rock-salt PbTe (Fm-3m), (001) surface, 9.6 Å film by PET-OMat-S (machine-learned potential) -> surface energy per unit area 0.2 J m⁻²
Na2SnBi5 (I4/mmm) by MACE-MPA-0 (machine-learned potential) -> average volume per atom 30 Å³ per atom
Li5TlIn (R3m), (11-20) slab, 4.6 Å thick layer by WC -> workfunction 2.8 eV
AgSe (F-43m), neutral selenium vacancy (VSe), simulation box of 32 atoms by PBE -> N(E) within ~0.4 eV of EF 0.806 states/eV per atom